Calculated properties

* the reaction CH3CH(CH3)OH* → CH3CH(CH2)OH* + H* on Ru(0001) precovered with 1.3 PhEt per nm², 1.59 nm² cell, PhEt: ethylbenzene: harmonic transition-state theory on rev-vdW-DF2 (remark: this method missed its lab check on clean surfaces' barriers; any barrier to entering the layer is left out; may be too fast, as any rise to the separated fragments isn't counted) log10 γ (reaction probability per gas-phase collision with the surface, no blocking by the layer, 300 °C) -2.8